Mg2SnBr6 in #12, 2D sheet, 1 layer | HSE06@PBE | calculated smallest direct gap: 4.034 eV
ScAlN2 in P4/mmm, (110) surface, 8.6 Å film | SCAN | ionization energy: 3.8 eV